rhombohedral MgSc<sub>4</sub>AgZn<sub>2</sub> (R-3m) was studied in HSE06, where its calculated band gap equals 0.00 eV.